Simulation summary

DFT (PBEsol) run on diffusion of the interstitial F along the coincidence interface of Al3Sc(111) with O-terminated α-quartz SiO2(0001), 3:4 heterointerface supercell, azimuthal angle 30°, misfit strain of 1.7% and 1.7% accommodated in SiO2 (remark: the same calculation in r2SCAN missed its lab check; an idealized interface; a lower structure may exist) finished: segregation energy of the defect from the Al3Sc lattice interior (negative = trapped at the boundary) = -3.28 eV
RPBE run on diffusion of the pair of substitutional Ti and a vacancy on Al sites along the coincidence interface of Al3Sc(111) with Ti-terminated TiN(111), 1:4 heterointerface supercell, azimuthal angle 0°, misfit strain of -3.4% and -3.4% accommodated in TiN (remark: the same calculation in r2SCAN missed its lab check; an idealized interface; not relaxed in its magnetic state) finished: segregation energy of the defect from the Al3Sc lattice interior (negative = trapped at the boundary) = 0.20 eV
DFT (r2SCAN) run on diffusion of the interstitial C along the coincidence interface of Al3Sc(111) with N-terminated WC-type TaN(0001), 1:4 heterointerface supercell, azimuthal angle 0°, misfit strain of -1.6% and -1.6% accommodated in TaN (remark: this method missed its lab check; an idealized interface) finished: segregation energy of the defect from the Al3Sc lattice interior (negative = trapped at the boundary) = -0.10 eV
RPBE run on diffusion of the pair of substitutional Si and a vacancy on Al sites along the Σ5 (210)[001] symmetric tilt grain boundary in L12 Al3Sc (remark: not checked against measurements) finished: segregation energy of the defect from the Al3Sc lattice interior (negative = trapped at the boundary) = -1.17 eV